First-principles data

r2SCAN predicts that amorphous InGaZnO$_{4}$ (quenching rate = 3 K/ps) with one O atom replaced by N (fourfold-coordinated O site, originally 1.96 Å from Zn, 2.02 Å from Ga, 2.19 and 2.26 Å from two In, Fermi level at the bottom of the conduction band, ½N$_{2}$ and ½O$_{2}$ as references) (remark: a learned potential made the glass; not checked against measurements, and a related check on crystals missed; one site in one model) has a formation energy (charge +1) of 5.38 eV and a formation energy (charge -1) of 3.92 eV.
rev-vdW-DF2 predicts that CH2 adsorbed on Ir(111) precovered with 13.6 F per nm² (1.03 nm² cell) (remark: this method missed its lab check on clean surfaces) has a formation energy (against CH4(g) and H2(g)) of 0.59 eV.
r2SCAN+rVV10//rev-vdW-DF2 gives cyclo[CH2CH2CH2CH2CH] adsorbed on Ni/Si-terminated NiSi(010) (axes b < a < c) (remark: the same calculation in rev-vdW-DF2 missed its lab check) a formation energy (against CH4(g) and H2(g)) of 3.20 eV.
rev-vdW-DF2 predicts that cyclic CCCH(O)CCHCH adsorbed on the Mo(111) surface (remark: this method missed its lab check) has a formation energy (against H2O(g), CH4(g) and H2(g)) of 6.19 eV.
optB88-vdW//rev-vdW-DF2 predicts that WH2Cp adsorbed on W(110) (remark: the same calculation in rev-vdW-DF2 missed its lab check) has a formation energy (against W(s), CH4(g) and H2(g)) of 3.35 eV.
rev-vdW-DF2 gives cyclo[CH(O)CH2CH2CHCHCH] adsorbed on Ru(10-15) (remark: this method missed its lab check) a formation energy (against H2O(g), CH4(g) and H2(g)) of 4.05 eV.
RPBE//rev-vdW-DF2 gives CF3CO adsorbed on Rh(111) precovered with 6.0 O per nm² (1.01 nm² cell) (remark: the same calculation in rev-vdW-DF2 missed its lab check on clean surfaces) a formation energy (against H2O(g), CH4(g), HF(g) and H2(g)) of 5.55 eV and a change in adsorption energy from the clean surface (positive if weaker) of 0.44 eV.
rev-vdW-DF2 predicts that CH3NC adsorbed on Al-terminated γ-TiAl(110) (remark: this method missed its lab check) has a formation energy (against CH4(g), NH3(g) and H2(g)) of 1.84 eV.
rev-vdW-DF2 predicts that Sc(CH3)Cp2 adsorbed on Al/Sc-terminated Al3Sc(111) (remark: this method missed its lab check; some starts fell apart, so it may be short-lived) has a formation energy (against Sc(s), CH4(g) and H2(g)) of 8.47 eV.
optB88-vdW//rev-vdW-DF2 predicts that SiH on the Si/Ti-terminated C54 TiSi$_{2}$(131) surface (a < b < c setting) (remark: the same calculation in rev-vdW-DF2 missed its lab check) has a formation energy (against SiH4(g) and H2(g)) of -0.89 eV.
HSE06 predicts that one Cl atom replacing one O atom in amorphous Ga-Zn oxide (Ga:Zn atomic ratio 1:1) (on a threefold O site with Ga (1.84, 1.86 Å) and Zn (1.94 Å) neighbors in the defect-free host, Fermi energy at the conduction band edge, with respect to ½Cl$_{2}$ and ½O$_{2}$) (remark: a learned potential made the glass; not checked against measurements; one site in one model; includes a lasting rearrangement of the glass) has a formation energy (charge -1) of 3.01 eV.
RPBE//rev-vdW-DF2 predicts that Co(CH3C(O)CHC(CH2)O)(acac)2 adsorbed on Al/Co-terminated CoAl(110) (acac: acetylacetonate) (remark: the same calculation in rev-vdW-DF2 missed its lab check; close to its periodic image, so may depend on the cell's size) has a formation energy (against Co(s), CH4(g), H2O(g) and H2(g)) of 21.16 eV.